Computed values

[r2SCAN] Zr₂CoSn₂ (#12), 119Sn Mössbauer spectrum: average Mössbauer isomer shift (IS) referenced to CaSnO₃ or SnO₂ = 1.67 mm/s
[r2SCAN] ScVNi2Sn2 (Pmn21), 119Sn Mössbauer spectrum: average Mössbauer isomer shift (IS) referenced to CaSnO₃ or SnO₂ = 1.56 mm/s
[r2SCAN] Pd2Au3Sn8 (P2/m), 119Sn Mössbauer spectrum: average Mössbauer isomer shift (IS) referenced to CaSnO₃ or SnO₂ = 2.28 mm/s
[r2SCAN+rVV10] Sn3IrS8 (C2/m), 119Sn Mössbauer spectrum: average Mössbauer isomer shift (IS) referenced to CaSnO₃ or SnO₂ = 1.37 mm/s